{"compound": "Ba2La4O7S", "space_group": "R3m, rhombohedral", "method": "r2SCAN", "remark": "doubtful: the cell and its end members may not have kept one structure", "energy of mixing ΔE_mix (reference states: BaLa2O4 and BaLa2S4, both in space group Fd-3m) [meV per atom]": 23.69}